DFT results

Q: What does ωB97M-V/SMD//B3LYP-D4 give for Si–O bond cleavage in SiF3-OSi(OH)3 (a cluster model of SiO2) by OH⁻ in aqueous solution (3 further explicit waters, etchant at 1 mol/L, associative path) (remark: this method missed its lab check)?
A: The Gibbs energy of the reactant complex relative to the separated reactants (25 °C) is -23.6 kJ/mol, the Gibbs energy of the first intermediate relative to the separated reactants (adduct, 25 °C) is -90.8 kJ/mol, the Gibbs energy of the second transition state relative to the separated reactants (Si-O forms, 25 °C) is -52.2 kJ/mol, the Gibbs energy of the second intermediate relative to the separated reactants (adduct, 25 °C) is -61.1 kJ/mol, the Gibbs energy of the third transition state relative to the separated reactants (Si-O breaks and 3 H transfers, 25 °C) is -20.9 kJ/mol and the Gibbs energy of the product complex relative to the separated reactants (25 °C) is -80.7 kJ/mol.